HSE06 predicts that Mg2Ba2As2O (I4/mmm) has a calculated direct band gap of 1.024 eV.